Compound & System & Theory & Remark & Share of sites whose stable charge is +1 [%] \\
\hline
interstitial H in non-crystalline SnO$_{2}$ & 16 electron-trapping sites sampled, Fermi level at the CBM & HSE06 (relaxed in HSE06) & a learned potential made the glass; not checked against measurements & 100 \\
H interstitial in amorphous In-Sb-O (In:Sb = 5:1) & 9 electron-trapping sites sampled, Fermi level at the CBM & HSE06 (relaxed in HSE06) & a learned potential made the glass; not checked against measurements & 100 \\
one H substituting for O in amorphous In-Ga-Sn oxide (In:Ga:Sn = 4:1:1) & 11 electron-trapping sites sampled, Fermi level at the CBM & DD-PBE0 & a learned potential made the glass; not checked against measurements & 100 \\